Computed values

[evGW@r2SCAN] CdAlAsSe in R3m: computed bandgap = 2.36 eV
[GGA-PBEsol] SrSnTe2 in R-3m: heat of formation = -0.96 eV atom⁻¹
[WC] AuPbBi in F-43m (remark: doubtful): electronic density of states near the Fermi level (within about 0.4 eV) = 0.394 states/eV per atom
[HSE] Ru2Pt3 in R-3m, biaxial ε_∥ = +0.8%, (0001) plane: electronic density of states near the Fermi level (within about 0.2 eV) = 0.810 states/eV per atom, E_strained − E_unstrained = 3.405 meV atom⁻¹, mean in-plane stress (negative in compression) = 4.627 GPa
[HSE] CsNaPH in P3m1, at 3 GPa: computed smallest valence-to-conduction band gap at the same k-point = 2.506 eV
[PET-OMat-S (machine-learned potential)] ordered Sc0.5In0.5N in P3m1, -4.5% [1-100] uniaxial strain, lateral dimensions fixed: E_strained − E_unstrained = 21.08 meV atom⁻¹, tension-positive uniaxial stress = -9.928 GPa
[rSCAN] CaPbTe2 in R-3m: CBM effective mass = 0.22 m₀
[r²SCAN] NiPd3In2 in P-3m1: heat of formation = -0.38 eV atom⁻¹
[GGA-PBEsol] Zn2Ge in Fm-3m: electronic density of states near the Fermi level (within about 0.2 eV) = 0.211 states/eV per atom, mean magnitude of the group velocity on the Fermi surface = 10.35 10⁵ m/s, modulus of rigidity (Hill average) = 14.83 GPa, VRH-averaged elastic modulus E = 41.67 GPa, elastic stiffness coefficient c11 = 85.91 GPa, elastic stiffness coefficient c12 = 66.67 GPa
[MACE-MPA-0 (machine-learned potential)] Cs2Sn2PSb in P3m1 (remark: without LO-TO splitting): highest-frequency Γ mode without LO–TO splitting = 230 cm⁻¹
[LDA] YMnCoGe2 in F222 (remark: doubtful: the result may owe much to the strain of another method's geometry): largest atomic spin magnetic moment = 2.577 Bohr magnetons
[rSCAN] In3GaP2Sb2 in Pmm2: mean atomic volume = 28.6 Å³/atom
[PBEsol+DMFT] alpha-molybdenum diboride in P6/mmm: long-time d-shell moment in the paramagnet (maximum over sites) = 0.156 Bohr magnetons, instantaneous d-shell moment (maximum over sites) = 1.742 Bohr magnetons, quasiparticle mass enhancement = 1.130
[HSE] MgHfAu2 in Fm-3m: mean atomic volume = 18.3 Å³/atom
[BEEF-vdW] Mg6Cu2AuBi3 in Immm: mean atomic volume = 23.0 Å³/atom
[MACE-MPA-0+D3(BJ) (machine-learned potential)] YSeI in Pmmn, -2% biaxial strain in the (001) plane: mean atomic volume = 34.1 Å³/atom